tetragonal SrZrO3 (I4/mcm): theory against experiment

Lattice constant c
- calculated, HSE06: 8.334 Å
- calculated, PBE: 8.397 Å
- calculated, r²SCAN: 8.358 Å
- calculated, PBEsol: 8.332 Å
- expt.: 8.295 Å (tetragonal, high-temperature form, above 900 C)

Lattice constant a
- calculated, r²SCAN: 5.771 Å
- calculated, PBEsol: 5.744 Å
- calculated, HSE06: 5.769 Å
- calculated, PBE: 5.81 Å
- expt.: 5.85 Å (tetragonal, high-temperature form, above 900 C)

Density
- calculated, HSE06: 5.432 g/cm³
- calculated, PBE: 5.316 g/cm³
- calculated, r²SCAN: 5.41 g/cm³
- calculated, PBEsol: 5.481 g/cm³
- expt.: 5.3 g/cm³ (tetragonal perovskite, 1173 K, theoretical density)